Calculated properties

FeMn₂RhSi in P2₁ by r2SCAN → V/N 13.4 A^3/atom
Mn₅N₈Si₃ in P-4 by r2SCAN → magnetic moment 0.19 μ_B/atom
Ca4MgCo in F-43m, (100) surface, no spin by PBEsol → E_surf 0.69 J/m²
ThSiO4 in I41/amd by PBE0 → computed minimum direct band gap 7.85 eV, computed band gap including spin-orbit coupling 7.73 eV, density ρ 6.69 g cm⁻³, energy above the lowest-energy combination of other phases -17 meV atom⁻¹ [experiment: density = 6.668 g/cm³ (thorite (zircon type), 298 K, X-ray diffraction)]
SrV2O4Se2 in P-1 by r2SCAN → V/N 18.0 A^3/atom
BGeMnO₅ in Pnnm by r2SCAN+U → density ρ 4.36 g cm⁻³, energy above the lowest-energy combination of other phases 49 meV atom⁻¹
Fe₂S₈SiZn₃ (1 0 0) surface in P-4 by r2SCAN → E_surf 0.52 J/m²
ClLiO₄ in Pnma by r2SCAN → shear modulus of elasticity 18 GPa, tensile modulus 45 GPa
C₂IrY in Amm2 by r2SCAN → density ρ 9.34 g cm⁻³, cohesive energy of the solid 7.00 eV/atom, total DOS at the Fermi energy 0.23 per eV per atom
CSn₂ in Pmma by r2SCAN → computed VBM–CBM gap 0.00 eV
Cl₂Mn₂Te in Ibam by HSE06 → computed VBM–CBM gap 3.35 eV
Mn5Al2Si3 in P21 by r2SCAN → largest site-resolved magnetic moment 2.73 Bohr magnetons, magnetization 1.12 T, absolute DOS spin polarization at E_F 71 %, E(lowest non-FM order) − E(FM) 30 meV per magnetic atom
AgGaS₂ (1 0 2) surface in P2₁/c by r2SCAN (remark: perhaps lowered by a distortion) → E_surf 0.36 J/m²
Cs₅Ge₂S₆Te in P-1 by r2SCAN → enthalpy of formation -1.13 eV/atom
C₇FeTi₆ in R-3 by r2SCAN → shear modulus of elasticity 187 GPa, tensile modulus 452 GPa
B₂Fe₅Si (1 0 3) surface in I4/mcm by r2SCAN → E_surf 2.48 J/m²
LaGaO2 in P21 by r2SCAN → V/N 17.0 A^3/atom
BaBiIn₂Sb in P2/m by r2SCAN+rVV10 → V/N 36.0 A^3/atom
Co₃O₈Zn₂ in P6₃mc by r2SCAN+U → spin-spiral energy gain over the lowest collinear state 0.2 meV per magnetic atom
Mn2Pd3S6 in R-3m by r2SCAN → V/N 21.3 A^3/atom
Ca₂Si in Fm-3m by LAK → density ρ 1.97 g cm⁻³, energy above the lowest-energy combination of other phases -59 meV atom⁻¹ [experiment: Ca2Si (PbCl2 type, Pnma): density = 2.17 g/cm³]
Te₅Zr₂ in P2₁/m by r2SCAN+rVV10 → enthalpy of formation -0.92 eV/atom
IrNiPdRuYZn in Cm by r2SCAN → enthalpy of formation -0.47 eV/atom
KO₂Y in R-3m by r2SCAN+rVV10 → V/N 15.8 A^3/atom